At the r²SCAN level, the (100) surface of BaGa4 (space group I4/mmm) (11.3 Å film) shows a vacuum work function of 3.54 eV.

According to GGA-PBEsol, Pd2PtGe2(010) (space group Cmc2_1, No. 36) (13.6 Å film) has a vacuum work function of 4.64 eV.

At the HISS level, the (10-10) surface of HfZr2 (space group P6/mmm) (8.6 Å film) shows a vacuum work function of 3.13 eV.

According to r²SCAN, the (010) surface of YSc2Hf3N6 (space group C2/m) (4.8 Å film) has a vacuum work function of 2.85 eV.

At the GAM level, Heusler NbNi2Sn(110) (8.7 Å film) shows a vacuum work function of 4.30 eV.

According to GGA-PBEsol, HfZr4Zn5(110) (space group P4/mmm, No. 123) (7.0 Å film) has a vacuum work function of 4.20 eV.

According to r²SCAN, Ta4MnSi(101) (space group P4/mcc, No. 124) (5.8 Å film) has a vacuum work function of 4.27 eV.

According to DFT-LDA, Al2PAs(11-20) (space group R-3m, No. 166) (9.0 Å film) has a vacuum work function of 4.90 eV.

At the r²SCAN level, MgCoO3(0001) (space group R-3, No. 148) (9.0 Å film) shows a vacuum work function of 7.30 eV.

At the HSE level, Zr2CoNi(100) (space group P2_1/m, No. 11) (9.8 Å film) shows a vacuum work function of 3.80 eV.

At the DFT-LDA level, Sc2InS(11-20) (space group R-3m, No. 166) (5.3 Å film) shows a vacuum work function of 3.55 eV.

At the GGA-PBEsol level, Sc2IrPt(110) (space group P4/mmm, No. 123) (9.1 Å film) shows a vacuum work function of 4.03 eV.

According to DFT-LDA, Zr2Si(100) (space group I4/mmm, No. 139) (5.8 Å film) has a vacuum work function of 3.81 eV.

According to HSE, La4As2TeS(110) (space group Imma, No. 74) (6.1 Å film) has a vacuum work function of 2.77 eV.

According to mBEEF, Te substituting for Sb in a sheet of SbSeO (1 in 10) has a vacuum work function of 5.07 eV.

According to r²SCAN, Ta2MnFe(110) (space group P4/mmm, No. 123) (6.4 Å film) has a vacuum work function of 4.65 eV.

According to r²SCAN, Zr2PtSi2Ge(100) (space group Pmn2_1, No. 31) (6.0 Å film) has a vacuum work function of 4.19 eV.

At the r²SCAN level, HgSnBi2(110) (space group Fm-3m, No. 225) (13.5 Å film) shows a vacuum work function of 4.10 eV.

According to r2SCAN+SOC, Ti5NbAl6(001) (space group Immm, No. 71) (11.9 Å film) has a vacuum work function of 4.04 eV.

According to HSE, the (110) surface of AuAg4 (space group I4/mmm) (6.1 Å film) has a vacuum work function of 4.29 eV.

At the GGA-PBEsol level, As_{Te} (next to 3 Sb) in a sheet of ScSbSe2Te (1 in 6) (remark: doubtful) shows a vacuum work function of 5.04 eV.

At the HSE level, the (110) surface of Ti4RuFe3 (space group P4/mmm) (4.2 Å film) shows a vacuum work function of 4.26 eV.

At the BEEF-vdW level, a (100) film of TiMo2Al2 (about 10 Å thick (on the ordered crystal's own axes), with Pt for the outermost Al) shows a vacuum work function of 4.53 eV.

According to HSE12s, Sc5SeS5(010) (space group P-1, No. 2) (16.4 Å film) has a vacuum work function of 3.27 eV.

At the r²SCAN level, a (100)-oriented film of Co2Ge (about 7 Å thick) (remark: doubtful: this method may have relaxed the cell to another structure than the given one) shows a vacuum work function of 4.59 eV.

According to HSE12s, RhZn2Ga(0001) (space group P6_3/mmc, No. 194) (4.0 Å film) (remark: doubtful) has a vacuum work function of 3.88 eV.

According to rev-vdW-DF2, the (001) surface of Pd3Ag2Sn (space group P2/m) (20.8 Å film) has a vacuum work function of 4.87 eV.

At the GGA-PBEsol level, a (100) film of CoCu2Al4 (about 12 Å thick (on the ordered crystal's own axes), with In for the outermost Al) shows a vacuum work function of 4.02 eV.

At the HISS+SOC level, a 2D slab of Ta2Mo3S10 shows a vacuum work function of 6.27 eV.

At the GGA-PBEsol level, V4ZnC2S(11-20) (space group P-6m2, No. 187) (4.5 Å film) shows a vacuum work function of 4.27 eV.

According to r²SCAN, a (110)-oriented film of CaScAu4 (about 10 Å thick, with Cu for the outermost Au) has a vacuum work function of 3.22 eV.

At the DFT-LDA level, MgZr2N(11-20) (space group R3m, No. 160) (9.8 Å film) shows a vacuum work function of 3.32 eV.